Crystal  System  Method  Remark  Initial-state Ga 1s core-level binding energy shift relative to the Ga average in the defect-free film [eV]  Defect-induced initial-state shift in the Ga 1s binding energy of the same atom [eV]
amorphous Ga-Zn oxide (Ga:Zn = 5:1)  Ga atom (bonded to 4 O; 3.10 Å from the defect) at an O vacancy holding one H (charge +1; as H on metal; the missing O was bonded to 3 Ga; nearest metals Ga at 1.8 Å, Ga at 2.1 Å, Ga at 2.9 Å, Ga at 3.1 Å and Ga at 3.7 Å)  DFT-r2SCAN  not checked against measurements; a learned potential made the glass; includes a lasting rearrangement of the glass; without the cell's charged background, about 0.2 eV higher per unit of positive charge; with the core hole its sign may differ  -0.06  0.09
amorphous In-Ga oxide (In:Ga = 1:5)  Ga atom (bonded to 4 O; 1.88 Å from the defect) at an O vacancy (charge +2; the missing O was bonded to 1 In and 2 Ga; nearest metals Ga at 1.9 Å, In at 2.2 Å, Ga at 2.3 Å, Ga at 3.2 Å and Ga at 3.3 Å)  DFT-r2SCAN  not checked against measurements; a learned potential made the glass; without the cell's charged background, about 0.2 eV higher per unit of positive charge; with the core hole its sign may differ  0.18  0.12